DFT results

* Ac1 N3 Tc1 (Pm-3m, #221): r2SCAN+rVV10 density 9.69 g/cm³, energy above competing phases -18 meV/atom, cohesive energy 5.81 eV/atom, states at Fermi level 0.27 per eV per atom
* Ti5N4H (R-3m): isotropic Eliashberg theory in r2SCAN superconducting temperature by isotropic Eliashberg theory 19.0 K